Sb₃AsTe₆ in R3m, No. 160; r2SCAN+rVV10; formation energy per atom -0.09 eV atom⁻¹